At the DFT-PBE level, Co3PtSi4 (space group R3) (remark: without LO-TO splitting) shows a top zone-centre optical mode of 403 cm-1.

At the DFT-PBEsol level, Mg5ZnO6 (space group C2/m) (remark: without LO-TO splitting) shows a top zone-centre optical mode of 628 cm-1.